According to r2SCAN, the Ba-Pt-Sn compound BaPt2Sn (Pmmn) has an absorption cross section per unit volume of a small sphere in water from 400 to 700 nm of 24 μm²/μm³ and an absorption cross section per unit volume of a small sphere in water from 700 to 1350 nm of 4.1 μm²/μm³.
According to r2SCAN, the Nb-V-Mo compound NbV6Mo2 (C2/m) has a Nb-site Vzz of -5.04 ×10²¹ V/m², a ηQ(Nb) of 0.04, an abs(CQ) for Nb of 39.0 MHz, a position of the highest-frequency peak in the niobium NQR spectrum of 6.50 MHz, a Mo-site Vzz of -2.29 ×10²¹ V/m² and a ηQ(Mo) of 0.67.
At the r2SCAN level, CaCuScTe2Se (Cmcm) shows a Ca-site Vzz of -0.67 ×10²¹ V/m², a ηQ(Ca) of 0.54, an abs(CQ) for Ca of 0.661 MHz, a position of the highest-frequency peak in the calcium NQR spectrum of 0.137 MHz, a Cu-site Vzz of -0.42 ×10²¹ V/m² and a ηQ(Cu) of 0.27.
According to r2SCAN+rVV10 shifted to the HSE06 gap, Na3HBrCl (P2_1/m) has a n(589 nm) at 29° from c of 1.58, a nb(589 nm) of 1.58 and a refractive index for 589 nm light polarised at an angle of 22° to the a-axis of 1.60.
At the r2SCAN+rVV10 level, UOCl4 (I4/m) shows a Cl 3p orbital occupancy per atom of 5.1 and a centre of gravity of the occupied Cl 3p states with respect to the top of the valence band of -1.21 eV.
At the r2SCAN+rVV10 level, C26H20B2F8N8Pd (P-1) shows a Pd 4d orbital occupancy per atom of 8.6, a centre of gravity of the occupied Pd 4d states with respect to the top of the valence band of -1.93 eV, a B 2p orbital occupancy per atom of 0.8, a centre of gravity of the occupied B 2p states with respect to the top of the valence band of -6.19 eV, a C 2p orbital occupancy per atom of 2.8 and a centre of gravity of the occupied C 2p states with respect to the top of the valence band of -4.75 eV.
According to r2SCAN+U, Mg3Fe3(PO4)4 (P1) has an average electron effective mass of 27.00 m_0.
At the HSE06 level, SrTa4S8 (strontium tantalum sulfide) (P-1) shows a calculated Eg (with SOC) of 0.00 eV.
At the r2SCAN level, SrRuRhP2 (strontium ruthenium rhodium phosphide) (I-4m2) shows an imaginary dielectric function ε2 (interband only) at 3 eV of 11 and an imaginary dielectric function ε2 (interband only) at 5 eV of 7.5.
According to r2SCAN, LaPdAl (P-62m) has an imaginary dielectric function ε2 (interband only) at 0.5 eV of 71, an imaginary dielectric function ε2 (interband only) at 0.75 eV of 49, an imaginary dielectric function ε2 (interband only) at 1 eV of 33, an imaginary dielectric function ε2 (interband only) at 1.25 eV of 28, an imaginary dielectric function ε2 (interband only) at 1.5 eV of 24 and an imaginary dielectric function ε2 (interband only) at 2 eV of 19.
At the r2SCAN level, the Ca-Zn-Ga compound Ca3Zn2Ga (P-3m1) shows a formation energy from the elements of -0.3 eV per atom.
According to r2SCAN+U, NaNiFeF6 (sodium nickel iron fluoride) (P-31c) has a C11 of 112 GPa, a C12 of 52.1 GPa, a C13 of 29.5 GPa, a C33 of 44.7 GPa, a C44 of 22.6 GPa and a C15 of 3.8 GPa.